MgCo2Pb (P4/mmm, #123) was studied in mBEEF, where its ΔHf equals 0.26 eV per atom.

pyrochlore Lu2Pt2O7 was studied in MACE-MPA-0 (machine-learned potential), where its ΔHf equals -2.22 eV per atom.